Simulation summary

Formula	Symmetry	System	Functional	Remark	Result
amorphous SiO_x network with stoichiometry x = 1.75 (represented by Si40O70)	-	reaction Si-O + HBr → Si-Br + H-O of one molecule with one Si-O bond, at a typical bond of length 1.63 Å, where the Si under attack has 3 O and 1 Si neighbors and the departing O has 2 Si, at 147° to the bond	transition-state theory on r2SCAN+rVV10	not checked against measurements; the glass is a bond-switching model; the attacked bond doesn't fully break; a higher saddle may lie on the way; no tunnelling or back reaction	log10 prefactor (s⁻¹, incl. ZPE term, 900 °C) 13.0
(010) surface of fluorinated β-Ga2O3, 11.6 F atoms/nm²	-	ligand transfer F* + SiCl2(CH3)2 → Cl* + SiFCl(CH3)2, which hands Cl to a top Ga atom (originally bonded to 3 F and 2 O), surface unit cell of 1.37 nm²	ωB97M-V//r2SCAN+rVV10	r2SCAN+rVV10 missed its lab check on barriers; the surface is metastable, as it has a lower form	Ea from the adsorbed state 0.14 eV; TS energy relative to separated reactants -0.80 eV; activation energy of the reverse reaction, measured from the adsorbed products 0.42 eV
tetragonal strontium titanium oxide	-	Rh incorporated on the Ti sublattice (Rh_Ti), total magnetic moment 3 μB for q = +2 and 2 μB for q = +1	DD-r2SCAN + one-dimensional multiphonon theory with HSE06 coupling	the carrier changes its orbital on the way; depends on the cell's size; may include a distortion of the host itself; such values missed their lab check badly, and real capture can be far faster	direct NMP hole capture cross section, 300 K, charge state +1 2.1e-15 cm²
gaseous SbH2(OSiMe3)⁺	-	doublet, in loosely held pieces, cation of: dihydrido(trimethylsiloxo)antimony	ωB97X-D3(BJ)	-	shortest Sb–H distance 2.490 Å; Sb–O separation 1.847 Å
gas-phase metathesis WCl6 + Al(N(CH3)2)3 → W(N(CH3)2)Cl5 + Al(N(CH3)2)2Cl	-	-	transition-state theory with Eckart tunneling on PBE0-D3(BJ)//ωB97X-D3(BJ) (ωB97X-V for some structures)	not checked against measurements	log10 of the high-pressure-limit rate constant (cm³ molecule⁻¹ s⁻¹) at 100 °C -14.1; log10 of the high-pressure-limit rate constant (cm³ molecule⁻¹ s⁻¹) at 200 °C -14.3; log10 of the high-pressure-limit rate constant (cm³ molecule⁻¹ s⁻¹) at 300 °C -14.5; log10 of the high-pressure-limit rate constant (cm³ molecule⁻¹ s⁻¹) at 400 °C -14.6
hydroxylated bixbyite Y2O3(111), OH_br density = 3.1 nm⁻² (br = bridging)	-	reaction O-H* + SiH3(NiPr2) → O-SiH3* + HNiPr2 (first ligand exchange), surface cell area 1.94 nm²	transition-state theory on rev-vdW-DF2//r2SCAN+rVV10	r2SCAN+rVV10 missed its lab check on barriers; a higher saddle may lie on the way; the products lie above the transition state	log₁₀ of the first-order rate constant for reaction from the adsorbed state, in s⁻¹, at 100 °C 1.5; log₁₀ of the first-order rate constant for reaction from the adsorbed state, in s⁻¹, at 200 °C 3.8; log₁₀ of the first-order rate constant for reaction from the adsorbed state, in s⁻¹, at 300 °C 5.3; log₁₀ of the first-order rate constant for reaction from the adsorbed state, in s⁻¹, at 400 °C 6.4
Cu-for-Co substitution at the B20 CoSi(001)‖TaN(0001) (WC type, Ta-terminated) coincidence interface	-	one impurity atom per 1.54 nm², near-coincidence match of 8:21 surface cells, in-plane rotation 0°, misfit accommodated by straining TaN -0.5% and -1.5%	RPBE	the same calculation in r2SCAN missed its lab check; an idealized interface, with no sites tried inside the TaN; the interface was relaxed in a higher electronic state; the host has moments that may be an artifact; the conductor would break within itself first	Δ(2γ_int) per solute atom in the Rice-Wang model, solute on the TaN fracture surface (negative = embrittling) 0.39 eV
hafnium mononitride	No. 225	free-standing 0.68 nm thick (100) film, number of atomic layers: 3, T: 300 K, transport axis: [001]	PBEsol + non-self-consistent spin-orbit coupling on rescaled r2SCAN geometries	not checked against measurements	conductance per unit width in the ballistic limit 7.17 G₀/nm; ballistic conductance per unit area 0.826 ×10¹⁵ S/m²; ballistic conductance per unit area relative to bulk 0.787; CRTA conductivity divided by the bulk value at identical τ 0.662